First-principles data

Compound  Symmetry  System  Method  Remark  E_f [eV]
Mg5CuNi2O8  P4/mmm, tetragonal  neutral magnesium on the nickel site (MgNi) (site 2 of 2), pure-element reservoirs, 32-atom supercell  r²SCAN  doubtful  -3.84
LiBa4Ta3O12  Im-3m, cubic  neutral tantalum vacancy (VTa), pure-element reservoirs, 40-atom supercell  GGA-PBEsol  -  16.67
TaRh2Ni  P4/mmm, tetragonal  neutral rhodium on the nickel site (RhNi), pure-element reservoirs, 32-atom supercell  r²SCAN  -  -0.32
Nb11Mo  C2/m, monoclinic  neutral niobium vacancy (VNb) (site 2 of 5), in the molybdenum-rich limit, using a cell of 36 atoms  r²SCAN  -  3.07
Na2LiRhH6  P-3m1  neutral Li vacancy, 60-atom cell, from the pure elements  SevenNet-l3i5+D3(BJ) (machine-learned potential)  -  1.63
W4C3  R-3m, rhombohedral  neutral carbon self-interstitial (C_{i}), in the carbon-rich limit, using a cell of 28 atoms  HSE  doubtful: it includes the strain energy of another functional's geometry  0.24
ZrRuAu2  P4/mmm, tetragonal  neutral gold on the zirconium site (AuZr), pure-element reservoirs, 32-atom supercell  PET-MAD-S 1.6 (machine-learned potential)  -  2.61
La2AuGe  P4/mmm, tetragonal  neutral gold self-interstitial (Au_{i}), pure-element reservoirs, 32-atom supercell  GGA-PBEsol  -  0.07
CaIrO3-type sodium nickel fluoride  -  neutral fluorine vacancy (VF) (site 1 of 2), pure-element reservoirs, 30-atom supercell  OFR2  not the ground state; doubtful: it includes the strain energy of another functional's geometry  4.67
HfMn3Pt12  P4/mmm, tetragonal  neutral platinum vacancy (VPt) (site 4 of 5), pure-element reservoirs, 32-atom supercell  r²SCAN  -  1.72
In4Al4P5Sb3  Pm  neutral Al vacancy (site 1 of 4), 64-atom cell, from the pure elements  HSE  doubtful: it includes the strain energy of another functional's geometry  3.70
Co2Te2ClBr  Pmm2, orthorhombic  neutral tellurium vacancy (VTe) (site 2 of 2), pure-element reservoirs, 24-atom supercell  LDA  doubtful: it includes the strain energy of another functional's geometry  2.90